Simulation summary

clean Au(100), recoil ejection of Au from the surface, outermost gold atom, bonded to 8 Au neighbors in the surface, launched outward along the normal with 4.465 eV, 1.35 nm² surface cell at 0 K, one trajectory
functional: r2SCAN molecular dynamics
potential energy change at 262.35 fs: 3.88 eV
potential energy change at 346.35 fs: 4.00 eV